DFT results

4H-silicon carbide, fluorine incorporated on the carbon sublattice (F_{C}), 4H polytype, charge 0, spin 1/2, on the quasi-cubic site of C, about Cs symmetry, nucleus: C with 4 Si at 1.87 to 1.89 Å, 4.4 Å from the atom with the most spin, mean of 2 alike by PBEsol on HSE06 geometries → isotropic ¹³C hyperfine coupling a 33.0 MHz, axial ¹³C hyperfine coupling b (A∥ = a + 2b) 1.67 MHz, net spin on the atom (in its Voronoi cell) 0.019 electrons